crystal & case & method & remark & initial-state O 1s binding-energy shift (relative to its element's mean in the defect-free film) [eV] & initial-state O 1s binding-energy shift (relative to the same atom without the defect) [eV] \\
\hline
amorphous phase of InGaZnO4 (270 K/ps quench) & O atom (bonded to 1 In, 1 Ga and 1 Zn; 2.59 Å from the defect) at an O vacancy holding one H (charge +1; as H on metal; the missing O was bonded to 2 In and 2 Ga; nearest metals Ga at 1.9 Å, In at 2.2 Å, Ga at 2.6 Å, In at 2.8 Å and In at 3.5 Å) & DFT (r2SCAN) & not checked against measurements; a learned potential made the glass; without the cell's charged background, about 0.2 eV higher per unit of positive charge; with the core hole its sign may differ & -0.08 & 0.19 \\